DFT results

RuRhGa2 in P4/mmm, tetragonal, constrained to the RuRhAl2 lattice by rSCAN -> N(E) within ~0.2 eV of EF 0.288 states/eV per atom, Fermi-surface average of vF 7.345 10⁵ m/s